Simulation summary

r²SCAN gives an O atom (bonded to 1 In, 1 Ga and 1 Zn; 3.49 Å from the defect) at an O vacancy holding one H (charge +1; as H on metal; the missing O was bonded to 1 Ga and 2 Zn; nearest metals Zn at 1.8 Å, Zn at 2.6 Å, Ga at 3.5 Å, Zn at 3.6 Å and Zn at 3.6 Å) in non-crystalline InGaZnO$_{4}$ (remark: not checked against measurements; a learned potential made the glass; includes a lasting rearrangement of the glass; without the cell's charged background, about 0.2 eV higher per unit of positive charge; with the core hole its sign may differ) an initial-state O 1s core-level binding energy shift relative to the O average in the defect-free film of 0.13 eV and an initial-state O 1s core-level shift (CLS) from the same atom's binding energy in the pristine structure of -0.14 eV. r²SCAN gives an O atom (bonded to 1 In, 1 Ga and 2 Zn; 3.34 Å from the defect) at interstitial H (charge +1; as a hydroxyl; nearest metals Ga at 2.4 Å, Zn at 2.6 Å, In at 2.6 Å, Ga at 3.1 Å and Ga at 3.5 Å) in amorphous phase of In-Ga-Zn-O with 1:1:4 cation stoichiometry (remark: not checked against measurements; a learned potential made the glass; without the cell's charged background, about 0.2 eV higher per unit of positive charge; with the core hole its sign may differ) an initial-state O 1s core-level binding energy shift relative to the O average in the defect-free film of 0.81 eV and an initial-state O 1s core-level shift (CLS) from the same atom's binding energy in the pristine structure of 0.08 eV. r²SCAN gives an O atom (bonded to 2 In and 1 Ga; 3.09 Å from the defect) at an O vacancy holding one H (charge -1; as H on metal; the missing O was bonded to 3 In and 1 Ga; nearest metals Ga at 1.6 Å, In at 2.3 Å, In at 2.6 Å, In at 3.0 Å and In at 3.6 Å) in In-Ga-O in the amorphous phase (In:Ga at. ratio 3:1) (remark: not checked against measurements; a learned potential made the glass; it may ionize in a larger cell; metals trap two of the electrons, and in HSE06 such forms are almost never as stable as charge +1; without the cell's charged background, about 0.2 eV higher per unit of positive charge; with the core hole its sign may differ) an initial-state O 1s core-level binding energy shift relative to the O average in the defect-free film of 0.13 eV and an initial-state O 1s core-level shift (CLS) from the same atom's binding energy in the pristine structure of 0.30 eV. r²SCAN predicts that an O atom (bonded to 1 In, 1 Ga and 2 Zn; 2.37 Å from the defect) at an O vacancy holding two H (charge +2; as one H on metal and a hydroxyl; the missing O was bonded to 1 In, 1 Ga and 2 Zn; nearest metals Ga at 1.7 Å, Zn at 2.1 Å, Zn at 2.3 Å, In at 2.8 Å and Ga at 3.5 Å) in amorphous phase of In-Ga-Zn-O with 1:3:2 cation stoichiometry (remark: not checked against measurements; a learned potential made the glass; without the cell's charged background, about 0.2 eV higher per unit of positive charge; with the core hole its sign may differ) has an initial-state O 1s core-level binding energy shift relative to the O average in the defect-free film of -0.13 eV and an initial-state O 1s core-level shift (CLS) from the same atom's binding energy in the pristine structure of 0.11 eV. r²SCAN predicts that an O atom (bonded to 2 In and 2 Zn; to 3 In without the defect; 2.44 Å from the defect) at an O vacancy holding two H (charge 0; as two H on metals; the missing O was bonded to 4 In; nearest metals In at 2.1 Å, In at 2.2 Å, In at 2.6 Å, In at 2.6 Å and In at 3.3 Å) in amorphous phase of In-Ga-Zn-O with 4:2:3 cation stoichiometry (remark: not checked against measurements; a learned potential made the glass; with the core hole its sign may differ) has an initial-state O 1s core-level binding energy shift relative to the O average in the defect-free film of -0.16 eV and an initial-state O 1s core-level shift (CLS) from the same atom's binding energy in the pristine structure of 0.01 eV. r²SCAN gives an O atom (bonded to 1 In and 2 Ga; 2.78 Å from the defect) at interstitial H (charge -1; as H on metal; nearest metals Zn at 1.8 Å, In at 1.9 Å, Zn at 2.8 Å, Ga at 3.0 Å and Zn at 3.2 Å) in amorphous In-Ga-Zn oxide (In:Ga:Zn = 1:2:1) (remark: not checked against measurements; a learned potential made the glass; usually not the lowest form at this charge; includes a lasting rearrangement of the glass; without the cell's charged background, about 0.2 eV higher per unit of positive charge; with the core hole its sign may differ) an initial-state O 1s core-level binding energy shift relative to the O average in the defect-free film of -0.20 eV and an initial-state O 1s core-level shift (CLS) from the same atom's binding energy in the pristine structure of -0.37 eV. r²SCAN predicts that an O atom (bonded to 2 In and 1 Ga; 2.59 Å from the defect) at an O vacancy (charge +2; the missing O was bonded to 2 In and 2 Zn; nearest metals Zn at 2.2 Å, Zn at 2.4 Å, In at 2.5 Å, In at 2.7 Å and Ga at 2.9 Å) in amorphous In-Ga-Zn oxide (In:Ga:Zn = 2:1:1) (remark: not checked against measurements; a learned potential made the glass; includes a lasting rearrangement of the glass; without the cell's charged background, about 0.2 eV higher per unit of positive charge; with the core hole its sign may differ) has an initial-state O 1s core-level binding energy shift relative to the O average in the defect-free film of -0.34 eV and an initial-state O 1s core-level shift (CLS) from the same atom's binding energy in the pristine structure of 0.44 eV. r²SCAN gives an O atom (bonded to 2 In, 1 Ga and 1 Zn; 2.77 Å from the defect) at interstitial H (charge -1; as H on metal; nearest metals Zn at 1.7 Å, Zn at 1.7 Å, In at 2.7 Å, In at 3.2 Å and Zn at 3.4 Å) in amorphous In-Ga-Zn oxide (In:Ga:Zn = 2:1:2) (remark: not checked against measurements; a learned potential made the glass; usually not the lowest form at this charge; without the cell's charged background, about 0.2 eV higher per unit of positive charge; with the core hole its sign may differ) an initial-state O 1s core-level binding energy shift relative to the O average in the defect-free film of -0.36 eV and an initial-state O 1s core-level shift (CLS) from the same atom's binding energy in the pristine structure of -0.30 eV. r²SCAN predicts that an O atom (bonded to 4 In; 2.66 Å from the defect) at an O vacancy holding two H (charge 0; as two H on metals; the missing O was bonded to 4 In; nearest metals In at 2.1 Å, In at 2.4 Å, In at 2.7 Å, In at 2.8 Å and In at 3.5 Å) in non-crystalline In$_{2}$O$_{3}$ (remark: not checked against measurements; a learned potential made the glass; includes a lasting rearrangement of the glass; with the core hole its sign may differ) has an initial-state O 1s core-level binding energy shift relative to the O average in the defect-free film of 0.97 eV and an initial-state O 1s core-level shift (CLS) from the same atom's binding energy in the pristine structure of -0.14 eV. r²SCAN gives an O atom (bonded to 3 Ga; 3.67 Å from the defect) at an O vacancy (charge +2; the missing O was bonded to 3 Ga; nearest metals Ga at 2.0 Å, Ga at 2.1 Å, Ga at 2.7 Å, Ga at 3.0 Å and Ga at 3.0 Å) in non-crystalline Ga$_{2}$O$_{3}$ (remark: not checked against measurements; a learned potential made the glass; without the cell's charged background, about 0.2 eV higher per unit of positive charge; with the core hole its sign may differ) an initial-state O 1s core-level binding energy shift relative to the O average in the defect-free film of 0.01 eV and an initial-state O 1s core-level shift (CLS) from the same atom's binding energy in the pristine structure of -0.06 eV. r²SCAN gives an O atom (bonded to 4 In; 2.89 Å from the defect) at an O vacancy holding two H (charge +2; as one H on metal and a hydroxyl; the missing O was bonded to 2 In, 1 Ga and 1 Zn; nearest metals In at 2.0 Å, In at 2.2 Å, Ga at 2.2 Å, Zn at 2.9 Å and Ga at 3.4 Å) in amorphous phase of In-Ga-Zn-O with 3:1:2 cation stoichiometry (remark: not checked against measurements; a learned potential made the glass; without the cell's charged background, about 0.2 eV higher per unit of positive charge; with the core hole its sign may differ) an initial-state O 1s core-level binding energy shift relative to the O average in the defect-free film of 0.44 eV and an initial-state O 1s core-level shift (CLS) from the same atom's binding energy in the pristine structure of 0.10 eV. r²SCAN gives an O atom (bonded to 2 In and 3 Zn; to 2 In and 2 Zn without the defect; 3.79 Å from the defect) at interstitial H (charge -1; as a hydroxyl; nearest metals Zn at 2.2 Å, Zn at 2.3 Å, In at 2.5 Å, In at 2.6 Å and In at 2.6 Å) in In-Zn-O in the amorphous phase (In:Zn at. ratio 1:3) (remark: not checked against measurements; a learned potential made the glass; it may ionize in a larger cell; metals trap two of the electrons, and in HSE06 such forms are almost never as stable as charge +1; includes a lasting rearrangement of the glass; without the cell's charged background, about 0.2 eV higher per unit of positive charge; with the core hole its sign may differ) an initial-state O 1s core-level binding energy shift relative to the O average in the defect-free film of 0.27 eV and an initial-state O 1s core-level shift (CLS) from the same atom's binding energy in the pristine structure of -0.13 eV. r²SCAN gives an O atom (bonded to 1 In, 1 Ga and 1 Zn; 2.94 Å from the defect) at interstitial H (charge -1; as H on metal; nearest metals Zn at 1.7 Å, In at 1.9 Å, Zn at 2.7 Å, Ga at 2.9 Å and Zn at 3.4 Å) in amorphous phase of In-Ga-Zn-O with 1:1:2 cation stoichiometry (remark: not checked against measurements; a learned potential made the glass; usually not the lowest form at this charge; includes a lasting rearrangement of the glass; without the cell's charged background, about 0.2 eV higher per unit of positive charge; with the core hole its sign may differ) an initial-state O 1s core-level binding energy shift relative to the O average in the defect-free film of -0.28 eV and an initial-state O 1s core-level shift (CLS) from the same atom's binding energy in the pristine structure of 0.14 eV. r²SCAN gives an O atom (bonded to 1 Ga and 3 Zn; 3.97 Å from the defect) at an O vacancy holding two H (charge 0; as two H on metals; the missing O was bonded to 2 Ga and 2 Zn; nearest metals Ga at 1.9 Å, Zn at 2.3 Å, Zn at 2.7 Å, Zn at 3.0 Å and Ga at 3.0 Å) in Ga-Zn-O in the amorphous phase (Ga:Zn at. ratio 1:1) (remark: not checked against measurements; a learned potential made the glass; with the core hole its sign may differ) an initial-state O 1s core-level binding energy shift relative to the O average in the defect-free film of 0.25 eV and an initial-state O 1s core-level shift (CLS) from the same atom's binding energy in the pristine structure of 0.17 eV. r²SCAN predicts that an O atom (bonded to 2 In and 2 Zn; 4.00 Å from the defect) at interstitial H (charge -1; as H on metal; nearest metals Zn at 1.6 Å, In at 2.1 Å, In at 2.3 Å, Zn at 2.6 Å and Zn at 3.1 Å) in In-Zn-O in the amorphous phase (In:Zn at. ratio 1:1) (remark: not checked against measurements; a learned potential made the glass; usually not the lowest form at this charge; includes a lasting rearrangement of the glass; without the cell's charged background, about 0.2 eV higher per unit of positive charge; with the core hole its sign may differ) has an initial-state O 1s core-level binding energy shift relative to the O average in the defect-free film of 0.14 eV and an initial-state O 1s core-level shift (CLS) from the same atom's binding energy in the pristine structure of -0.02 eV. r²SCAN predicts that an O atom (neighbours Ga at 1.86 Å (which has 4 O), Ga at 1.86 Å (4 O), Zn at 2.06 Å (4 O); 2.3 Å from the defect) at an O vacancy (charge +2; the missing O was bonded to 1 In, 1 Ga and 1 Zn; nearest metals Ga at 2.3 Å, Zn at 2.4 Å, In at 2.5 Å, Ga at 2.7 Å and Zn at 3.2 Å) in amorphous phase of In-Ga-Zn-O with 1:3:6 cation stoichiometry (remark: not checked against measurements; a learned potential made the glass; without the cell's charged background, about 0.2 eV higher per unit of positive charge; with the core hole its sign may differ) has an initial-state O 1s core-level binding energy shift relative to the O average in the defect-free film of 0.04 eV and an initial-state O 1s core-level shift (CLS) from the same atom's binding energy in the pristine structure of 0.71 eV.